Computed values

Task: estimate the WC result for cubic Au2LiSi (Fm-3m).
Answer: elastic constant C44 59.57 GPa and Poisson's ratio (Hill average) 0.363

Q: What does DFT (PBEsol) give for ScAuZnAl (F-43m)?
A: The elastic constant C44 is 58.75 GPa, the Drude plasma energy (mean over directions) is 5.652 eV, the resistivity times mean free path, ρλ (mean over directions) is 13.09 10⁻¹⁶ Ω m², the Poisson's ratio (Hill average) is 0.359, the longitudinal speed of sound in a polycrystal is 4.371 km/s and the transverse speed of sound in a polycrystal is 2.052 km/s.